First-principles data

Formula  Symmetry  Case  Method  Remark  Result
Y6Au5Sn  Cmmm  (010) surface plane, 15.2 Å film  vdW-DF2  -  work function Φ 3.76 eV
Co3GaIn3  R-3m  -  SevenNet-l3i5 (machine-learned potential)  -  shear modulus (VRH average) 34.80 GPa; VRH Young's modulus 95.09 GPa; C11 173.2 GPa; C12 90.33 GPa; C13 95.75 GPa; C33 157.2 GPa
Cu2Ti3O8  C2/m  Zr substituting for Ti (site 1 of 2), 1 in 6  WC  not the ground state; doubtful: it includes the strain energy of another functional's geometry  ΔE_sub -0.13 eV
Ir3Co2  R-3m  (10-11) surface plane, 9.2 Å film  GGA-PBEsol  -  magnetic moment per atom 0.67 μ_B/atom
MoAl5  P6322  Sn substituting for Mo, 1 in 8  GGA-PBEsol  -  average DOS within approximately ±0.4 eV of the Fermi level 0.319 states/eV per atom
TiPdSi  Pnma  substitutional manganese on the titanium site, 12.5% Mn  r²SCAN  -  lattice constant a 6.314 angstrom; lattice constant b 3.775 angstrom; c lattice constant 7.395 angstrom; mean dopant–neighbour distance over the 15 closest atoms 2.944 angstrom; volume change per atom -0.053 %
LiAuH2  R-3m  (11-20) surface plane, 4.7 Å film  GGA-PBEsol  -  surface energy 0.44 J/m^2
Nb5AlSn2  I4/mcm  (101) surface, 6.9 Å film  HISS  doubtful: it includes the strain energy of another functional's geometry  surface energy 2.17 J/m^2
Cs2BaThS4  P2/m  neutral S-on-Th antisite, 32-atom cell, from the pure elements  mBEEF  doubtful: it includes the strain energy of another functional's geometry  defect formation energy 8.93 eV
Sr5As3  P6_3/mcm  substitutional silicon on the arsenic site, 1 in 12  HSE  -  ΔE_sub 2.17 eV
SbAlTe3  P-1  (100) surface plane, 8.1 Å film  DFT-LDA  -  CBM depth below vacuum 4.13 eV
LiOsF6  R-3  (10-10) surface plane, 4.6 Å film  GGA-PBEsol  -  surface energy 0.15 J/m^2